Simulation summary

- PtPd<sub>2</sub>In [P4/mmm]: HSE elastic Debye temperature 259.5 K
- Cs<sub>2</sub>SrSn<sub>2</sub>Se<sub>4</sub> [C2/m]: optB88-vdW elastic Debye temperature 147.7 K
- MgAg<sub>2</sub>SnS<sub>4</sub> [I-4]: r²SCAN elastic Debye temperature 219.2 K
- SrZrRh<sub>2</sub> [P4/mmm]: GGA-PBEsol elastic Debye temperature 271.9 K
- CaS<sub>2</sub> [I4/mcm]: DFT-LDA elastic Debye temperature 466.3 K
- Al<sub>6</sub>PSb<sub>5</sub> [Pmm2]: PET-OMat-S (machine-learned potential) elastic Debye temperature 300.9 K
- MgMn<sub>2</sub>O<sub>3</sub> [Immm]: MACE-MPA-0 (machine-learned potential) (remark: not the ground state) elastic Debye temperature 578.7 K
- TaNbN<sub>2</sub> [Fmmm]: PET-OMAD-S (machine-learned potential) elastic Debye temperature 563.4 K
- HgInF<sub>5</sub> [Cmcm]: GGA-PBEsol elastic Debye temperature 211.8 K
- HfNb<sub>2</sub>TaC<sub>4</sub> [P2/m]: GGA-PBEsol elastic Debye temperature 651.8 K
- NaInSiF<sub>6</sub> [P312]: GGA-PBEsol elastic Debye temperature 207.1 K
- MgZn4SeTe4 [Imm2]: GGA-PBEsol elastic Debye temperature 222.3 K
- Hf<sub>2</sub>VAu [P4/mmm]: GGA-PBEsol elastic Debye temperature 209.9 K
- Cd2Mg5S7 [R3m]: GGA-PBEsol elastic Debye temperature 290.8 K
- TiAuB [Cmcm]: GGA-PBEsol elastic Debye temperature 465.7 K
- NaCa<sub>2</sub>InCl<sub>6</sub> [R3]: GGA-PBEsol elastic Debye temperature 206.9 K
- Mg<sub>3</sub>Zr [P4/mmm]: r²SCAN elastic Debye temperature 391.5 K
- Pb4SeS2Te [Cmmm]: MACE-MPA-0 (machine-learned potential) elastic Debye temperature 181.6 K
- Ga<sub>5</sub>P<sub>2</sub>Sb<sub>3</sub> [Imm2]: GGA-PBEsol elastic Debye temperature 305.2 K
- PdAl [R-3m]: r²SCAN elastic Debye temperature 363.1 K
- K<sub>2</sub>CoF<sub>2</sub>Br<sub>2</sub> [C2/m]: GGA-PBEsol elastic Debye temperature 217.5 K
- NbV2Si [Ama2]: GGA-PBEsol elastic Debye temperature 444.2 K
- In2Sc3P5 [C2/m]: PET-OMAD-S (machine-learned potential) elastic Debye temperature 380.4 K
- BaSbO<sub>3</sub> [P-1]: HSE elastic Debye temperature 264.2 K